Calculated properties

## titanium monosilicide (TiSi) (space group Pnma), substitutional Si on the Ti sublattice paired with a single Ti vacancy
r2SCAN meta-GGA results
remark: not checked against measurements; its lowest form is 2 × Ti vacancy plus Si interstitial; a lower path may exist; uses lower magnetic states in which it wasn't relaxed
migration volume for diffusion along [100]: 5.6 Å^3
attempt frequency for hops along the a axis (Vineyard theory): 49 THz